ZrNb2W (P4/mmm, No. 123)
functional: HISS
density of states within about 0.2 eV of the Fermi level: 1.080 states/eV per atom
mean Fermi velocity: 4.759 10⁵ m/s

VCr2 (Fd-3m, No. 227)
functional: SG4
density of states within about 0.2 eV of the Fermi level: 1.354 states/eV per atom

CaAuZn2Sn (I4mm, No. 107)
functional: MGGAC
density of states within about 0.2 eV of the Fermi level: 0.392 states/eV per atom

HfSn2Te6 (P-3m1), -1% biaxial strain in the (0001) plane
functional: HSE06+D3(BJ)
density of states within about 0.2 eV of the Fermi level: 0.203 states/eV per atom
energy relative to the unstrained cell: 1.627 meV/atom
mean in-plane stress, positive in tension: -0.805 GPa